Calculated properties

According to DFT (r2SCAN), O vacancy in the vicinity of the a-SiO2/a-HfO2 interface (model no. 2) (1.8 Å into the amorphous HfO2 from interface 1, total charge 0, reaction: among the atoms of the O vacancy + H2, a step that breaks Hf-O, Hf-O, Hf-H, Hf-H, Hf-O and Hf-O and forms Hf-H, Hf-H, Hf-O and Hf-H) (remark: one path at one site in one model; not checked against measurements) has a reaction energy, ΔE of -0.75 eV.